Pm-3m SrTiO3(110) on Fm-3m Mg2Ge(111) by r2SCAN+rVV10 with HSE06 band edges → valence-band edge of SrTiO3 above that of Mg2Ge -3.26 eV, conduction-band edge of SrTiO3 above that of Mg2Ge -0.34 eV
AgCoO2(10-10) on a BeTe(110) substrate by r2SCAN+rVV10 with HSE06 band edges → valence-band edge of AgCoO2 above that of BeTe -1.55 eV, conduction-band edge of AgCoO2 above that of BeTe -1.14 eV
GaP(110) on a Si3Ge(112) [diamond structure (110)] substrate, lattice match 3 by r2SCAN+rVV10 (remark: this method missed its lab check) → valence-band edge of GaP above that of Si3Ge -0.62 eV, conduction-band edge of GaP above that of Si3Ge 0.70 eV
Fe3Al2Si3(001) on a LaOS(111) substrate by r2SCAN+rVV10 with HSE06 band edges → valence-band edge of Fe3Al2Si3 above that of LaOS 0.04 eV, conduction-band edge of Fe3Al2Si3 above that of LaOS -1.47 eV
CaPtO3(110) on a Si2N2O(110) substrate by r2SCAN+rVV10 with HSE06 band edges → valence-band edge of CaPtO3 above that of Si2N2O -0.16 eV, conduction-band edge of CaPtO3 above that of Si2N2O -3.70 eV
KLaTe2(0001) on a hexagonal MoTe2(0001) substrate by r2SCAN+rVV10 with HSE06 band edges → valence-band edge of KLaTe2 above that of MoTe2 1.09 eV, conduction-band edge of KLaTe2 above that of MoTe2 1.84 eV
F-43m GaP(110) on R-3m CsICl2(01-12) by r2SCAN+rVV10 with HSE06 band edges → valence-band edge of GaP above that of CsICl2 0.77 eV, conduction-band edge of GaP above that of CsICl2 -0.22 eV
MgGeAs2(110) on a CuInSe2(110) substrate by r2SCAN+rVV10 (remark: not checked against measurements) → valence-band edge of MgGeAs2 above that of CuInSe2 -0.29 eV, conduction-band edge of MgGeAs2 above that of CuInSe2 0.91 eV
InSb(110) on a CdAs2O6(10-11) substrate by r2SCAN+rVV10 with HSE06 band edges → valence-band edge of InSb above that of CdAs2O6 3.59 eV, conduction-band edge of InSb above that of CdAs2O6 -0.54 eV
R-3m CuCrO2(01-12) on F-43m GaAs(110) by r2SCAN+rVV10 with HSE06 band edges → valence-band edge of CuCrO2 above that of GaAs -1.02 eV, conduction-band edge of CuCrO2 above that of GaAs 0.94 eV
CdSiAs2(110) on a Ge(110) substrate by r2SCAN+rVV10 with HSE06 band edges (remark: not checked against measurements) → valence-band edge of CdSiAs2 above that of Ge -0.80 eV, conduction-band edge of CdSiAs2 above that of Ge -0.02 eV
hexagonal MoTe2(0001) on an InSb(111)A substrate by r2SCAN+rVV10 with HSE06 band edges → valence-band edge of MoTe2 above that of InSb -0.89 eV, conduction-band edge of MoTe2 above that of InSb 0.23 eV